{"compound": "hexagonal RbSc2InS4", "space_group": "P-6m2, No. 187", "method": "r2SCAN meta-GGA", "effective mass of holes in the a–b plane [m_0]": 2.0, "hole effective mass along the c axis [m_0]": 0.38}
{"compound": "hexagonal Fe6Ge2P", "space_group": "P-62m, No. 189", "method": "r2SCAN meta-GGA", "magnetization M [μB/atom]": 1.4}
{"compound": "monoclinic K2SrHfTe4", "space_group": "P2/m, No. 10", "method": "r²SCAN+rVV10", "VBM-referenced center of mass of the occupied Te 5p partial DOS [eV]": -1.99}
{"compound": "monoclinic Ag3CrCl7", "space_group": "Cm, No. 8", "method": "r²SCAN+U+rVV10", "magnetic moment on the chromium atom [μ_B]": 2.72}
{"compound": "orthorhombic SrCuScSe2S", "space_group": "Cmcm, No. 63", "method": "r²SCAN+SOC", "valence-band spin-orbit splitting Δ_SO [eV]": 0.13, "spin-splitting energy ΔE (VB) [meV]": 0.00, "valence-band spin-splitting coefficient α [eV Å]": 0.00, "conduction band spin-splitting energy [meV]": 0.00, "spin-splitting parameter α of the conduction band [eV Å]": 0.00}
{"compound": "tetragonal Y3ZrIn4", "space_group": "P4/mmm, No. 123", "method": "r2SCAN meta-GGA", "shortest In–In distance [angstrom]": 3.10, "Zr–In nearest-neighbor distance [angstrom]": 3.10, "Y–In nearest-neighbor distance [angstrom]": 3.24}
{"compound": "trigonal SrHgZnF6", "space_group": "P-31c, No. 163", "method": "r2SCAN meta-GGA", "formation enthalpy [eV atom⁻¹]": -2.8}
{"compound": "orthorhombic BaIrSi", "space_group": "Cmce, No. 64", "method": "r2SCAN meta-GGA", "Fermi-level density of states g(E_F) in the presence of SOC [per eV per atom]": 0.36}
{"compound": "AgPbSbS3", "space_group": "P21/c", "method": "r2SCAN meta-GGA", "Sb–S nearest-neighbor distance [angstrom]": 2.44, "Ag–S nearest-neighbor distance [angstrom]": 2.51, "Pb–S nearest-neighbor distance [angstrom]": 2.84}
{"compound": "hexagonal RhInGe", "space_group": "P-62m, No. 189", "method": "r2SCAN meta-GGA", "⟨q_Bader⟩(Rh) [e]": -0.79, "⟨q_Bader⟩(In) [e]": 0.70, "⟨q_Bader⟩(Ge) [e]": 0.08}
{"compound": "Rb3TeF7", "space_group": "P4/mbm", "method": "r2SCAN meta-GGA", "average Bader volume per Rb atom [Å³]": 26.8, "average Bader volume per Te atom [Å³]": 13.0, "average Bader volume per F atom [Å³]": 17.1}
{"compound": "triclinic Ac2AsO2", "space_group": "P-1, No. 2", "method": "r2SCAN meta-GGA", "formation enthalpy [eV atom⁻¹]": -2.9}